DFT results

isolated slab with 6 metal-atom layers built from bulk P21/c HfO$_{2}$ in the ($\bar{1}$11) orientation, 2×1 in-plane supercell, bare slab, 2 Y replacing Hf plus 1 O vacancy in a 87 Å² cell, dopants in the film's middle layers / PBEsol on r²SCAN+rVV10 geometries (remark: not checked against measurements) / solution energy (taking up bixbyite Y2O3 and giving off monoclinic HfO2): 0.765 eV per Y / magnitude of the change on doping in the vacuum-level step: 0.19 eV